Computed values

Compound	Space group	System	Theory	Remark	E$_b$ of the most stable configuration found (E$_b$ > 0 for attraction) [eV]
copper (Cu)	Fm$\bar{3}$m	substitutional Mo-S pair (both on Cu sites), 108-site supercell	RPBE on rescaled r2SCAN geometries	the same calculation in r2SCAN missed its lab check on indium's pairs in Cu and Ag; the interaction reaches far, so further shells and periodic images may matter	0.338